Calculated properties

r2SCAN+rVV10 gives a surface F atom (bonded to 3 Y; level with the surface's top heavy atom) of bixbyite Y2O3(111) fluorinated to 3.1 bridge-bonded F atoms nm⁻² a shortest F–Y bond length of 2.33 Å and a longest F-Y bond distance of 2.87 Å.